Calculated properties

[r2SCAN] orthorhombic K3Au5Tl in Imma, #74: electrons per atom (filled shells, Tl 6p) = 2.3, band centre from the Fermi level (filled shells, Tl 6p) = -1.99 eV
[r2SCAN] trigonal Cd2Os(CN)6 in P-31m, #162: electrons per atom (filled shells, N 2p) = 3.9, band centre from the valence band top (filled shells, N 2p) = -3.65 eV
[r2SCAN] tetragonal Fe3Co2 in P4/mmm, #123: electrons per atom (filled shells, Fe 3d) = 6.7, band centre from the Fermi level (filled shells, Fe 3d) = -3.11 eV, electrons per atom (filled shells, Co 3d) = 7.8, band centre from the Fermi level (filled shells, Co 3d) = -2.87 eV
[r2SCAN+rVV10] monoclinic C13H23BrO in P2_1, #4: electrons per atom (filled shells, C 2p) = 3.0, band centre from the valence band top (filled shells, C 2p) = -4.00 eV, electrons per atom (filled shells, H 1s) = 0.7, band centre from the valence band top (filled shells, H 1s) = -4.59 eV, electrons per atom (filled shells, O 2p) = 4.8, band centre from the valence band top (filled shells, O 2p) = -3.06 eV
[r2SCAN] monoclinic Sr6ZnIr2O12 in C2/m, #12: electrons per atom (filled shells, Zn 3d) = 9.9, band centre from the valence band top (filled shells, Zn 3d) = -5.13 eV, electrons per atom (filled shells, Ir 5d) = 6.3, band centre from the valence band top (filled shells, Ir 5d) = -4.58 eV, electrons per atom (filled shells, O 2p) = 5.2, band centre from the valence band top (filled shells, O 2p) = -3.11 eV
[r2SCAN+rVV10] La4ZnSe2S in P2/m: electrons per atom (filled shells, Se 4p) = 4.4, band centre from the Fermi level (filled shells, Se 4p) = -4.09 eV, electrons per atom (filled shells, S 3p) = 4.5, band centre from the Fermi level (filled shells, S 3p) = -4.31 eV
[r2SCAN] rhombohedral Y3Pt8In in R3m, #160: electrons per atom (filled shells, In 5p) = 2.0, band centre from the Fermi level (filled shells, In 5p) = -3.94 eV
[r2SCAN] tetragonal Ag12Au3Ga in P4/mmm, #123: electrons per atom (filled shells, Ga 4p) = 2.6, band centre from the Fermi level (filled shells, Ga 4p) = -3.40 eV
[r2SCAN+U] rhombohedral NaCeIn2I6 in R3, #146: electrons per atom (filled shells, I 5p) = 5.3, band centre from the valence band top (filled shells, I 5p) = -1.79 eV
[r2SCAN+rVV10] monoclinic La4SnSbS2 in P2/m, #10: electrons per atom (filled shells, La 5d) = 2.0, band centre from the Fermi level (filled shells, La 5d) = -2.63 eV, electrons per atom (filled shells, La 4f) = 0.2, band centre from the Fermi level (filled shells, La 4f) = -1.92 eV, electrons per atom (filled shells, Sn 5s) = 1.3, band centre from the Fermi level (filled shells, Sn 5s) = -6.73 eV
[r2SCAN+rVV10] monoclinic AlSb2S4Cl in C2/m, #12: electrons per atom (filled shells, Al 3p) = 1.6, electrons per atom (filled shells, Sb 5s) = 1.9, band centre from the valence band top (filled shells, Sb 5s) = -8.05 eV, electrons per atom (filled shells, Sb 5p) = 2.4, electrons per atom (filled shells, S 3p) = 4.6, band centre from the valence band top (filled shells, S 3p) = -2.72 eV
[r2SCAN+rVV10] C12H12CuN2O7S in P-1: electrons per atom (filled shells, C 2p) = 2.6, band centre from the valence band top (filled shells, C 2p) = -5.32 eV, electrons per atom (filled shells, O 2p) = 4.8, band centre from the valence band top (filled shells, O 2p) = -4.10 eV, electrons per atom (filled shells, S 3p) = 1.5, band centre from the valence band top (filled shells, S 3p) = -7.21 eV
[r2SCAN+rVV10] monoclinic Rb3La2AcTe6 in C2/m, #12: electrons per atom (filled shells, Rb 4p) = 6.0, band centre from the valence band top (filled shells, Rb 4p) = -10.65 eV, electrons per atom (filled shells, La 5d) = 1.8, electrons per atom (filled shells, La 4f) = 0.2, band centre from the valence band top (filled shells, La 4f) = -0.62 eV, electrons per atom (filled shells, Ac 6d) = 1.9
[r2SCAN+rVV10] KAuNpS3 in Cmcm: electrons per atom (filled shells, K 3p) = 6.0, band centre from the valence band top (filled shells, K 3p) = -13.50 eV, electrons per atom (filled shells, Au 5d) = 9.5, band centre from the valence band top (filled shells, Au 5d) = -3.79 eV, electrons per atom (filled shells, Np 6d) = 2.4, electrons per atom (filled shells, Np 5f) = 4.0
[r2SCAN] Mg2AuZn in Fm-3m: electrons per atom (filled shells, Au 5d) = 9.8, band centre from the Fermi level (filled shells, Au 5d) = -5.25 eV, electrons per atom (filled shells, Zn 3d) = 10, band centre from the Fermi level (filled shells, Zn 3d) = -7.84 eV
[r2SCAN] tetragonal Ta6MoIr in I4/mmm, #139: electrons per atom (filled shells, Ta 5d) = 4.0, band centre from the Fermi level (filled shells, Ta 5d) = -2.22 eV, electrons per atom (filled shells, Mo 4d) = 5.4, band centre from the Fermi level (filled shells, Mo 4d) = -2.18 eV, electrons per atom (filled shells, Ir 5d) = 7.8, band centre from the Fermi level (filled shells, Ir 5d) = -3.91 eV